one additional C atom incorporated in an amorphous Ta₇₅Si₂₅ matrix, in one cell, at the highest saddle of the easiest endless path, with nearby atoms Ta 2.02, Ta 2.05, Ta 2.11, Ta 2.30, Ta 2.33 Å away, without zero-point energy by RPBE on rescaled r²SCAN geometries (remark: not checked against measurements; the glass itself settled at a site, which makes this unsure; a most stable site has a host atom moved to another place, and a lower one may have been missed; for H in metallic glasses such barriers are mostly above the measured ones; a learned potential made the glass) => Ea for diffusion 2.38 eV